Simulation summary

formula  symmetry  system  theory  remark  result
rutile germania  -  Vac_O–N_O center, charge 0, spin 1/2, about C2v symmetry, nucleus: O with 3 Ge at 1.88 to 1.92 Å, 3.52 Å from the atom with the most spin, mean of 2 alike  DD-PBE0 on HSE06 geometries  this charge is never the stable one  Fermi contact hyperfine coupling a_iso of ¹⁷O -29.4 MHz; anisotropic ¹⁷O hyperfine coupling constant b (A∥ = a + 2b) -2.72 MHz; ¹⁷O quadrupole coupling constant 8.55 MHz; spin-up minus spin-down electron count in the atom's Voronoi cell 0.021 electrons
PtAl2 (platinum dialuminide)  Fm-3m, cubic  vacancy-mediated migration of Cr, Al-site substitutional–vacancy pair, vacancy also on the Al site  RPBE on r2SCAN geometries  not checked against measurements  solute–vacancy binding energy (positive = attractive) -0.02 eV
antiferrodistortive STO  -  H_i–Na_Sr center, charge state 0, C1 symmetry, close to Cs  r²SCAN  the perfect host has unstable modes in r2SCAN  H–O bond length at the defect 0.964 angstrom; H···O distance from the defect H atom to the nearest acceptor it points toward 2.238 angstrom; total spin moment m_spin 0 Bohr magnetons
wurtzite AlN  P63mc  Ga on Al's site next to a vacancy of Al, charge -2, spin 1/2, about Cs symmetry, nucleus: Al with 4 N at 1.86 to 1.90 Å, 1.86 Å from the atom with the most spin, mean of 2 alike  PBEsol on HSE06 geometries  -  ²⁷Al nuclear quadrupole coupling constant (NQCC) 3.64 MHz; spin-up minus spin-down electron count in the atom's Voronoi cell 0.002 electrons
CuInP2S6-type CuInP2Se6 monolayer  -  P_up state at a biaxial strain of +4%, relaxed from a polar geometry  HSE06 on r2SCAN+rVV10 geometries  not checked against measurements  out-of-plane 2D polarization (positive upward) 3.35 pC/m; electrostatic potential difference (top vacuum minus bottom vacuum) 0.378 V
step IrF* + H* ⟶ HF* + Ir* on the Ir(100) slab  -  -  harmonic transition-state theory on rev-vdW-DF2  this method missed its lab check on barriers; the saddle is only one stage's, and another may be higher; DFT didn't follow the whole path  log₁₀(k_1/s⁻¹), forward step, per site with θ = 1 for each adsorbed reactant, T = 200 °C -1.7; log₁₀(k_1/s⁻¹), forward step, per site with θ = 1 for each adsorbed reactant, T = 300 °C 0.9; log₁₀(k_1/s⁻¹), forward step, per site with θ = 1 for each adsorbed reactant, T = 400 °C 2.7; log10 k_b (s⁻¹ per site, unit coverages) at 300 °C 12.0
GaP (gallium(III) phosphide)  -  Hf_Ga, spin magnetic moments of 1 and 2 μB in charge states 0 and -1, respectively  r²SCAN  this method missed its lab check  charge-state transition level (−1/0) referenced to the VBM 1.73 eV; charge-state transition level (−1/0) under the CBM 0.12 eV
a-In2O3  -  O atom (bonded to 4 In; 3.62 Å from the defect) at interstitial H (charge -1; as H on metal; nearest metals In at 1.9 Å, In at 2.1 Å, In at 2.9 Å, In at 3.3 Å and In at 3.4 Å)  LAK on r2SCAN geometries  such values missed their lab check; a learned potential made the glass; usually not the lowest form at this charge  oxygen-17 quadrupolar coupling C_Q 2.66 MHz